Computed values

B3LYP-D4/C-PCM with 12 explicit outer waters gives [TiO(C6H5O3)(OH)3]²⁻ dissolved in water (octahedral, singlet, ligand bound by 1 carbonyl O and 1 phenolic O; ligand, in any protonation state: maltolate) a mean bond length from Ti to the ligand's phenolic O of 2.051 Å, a mean bond length from Ti to the ligand's carbonyl O of 2.641 Å, a mean bond length from Ti to oxo of 1.697 Å, a mean bond length from Ti to hydroxide of 1.985 Å, a number of hydrogen bonds donated to the outer waters of 1 and a number of hydrogen bonds accepted from the outer waters of 9.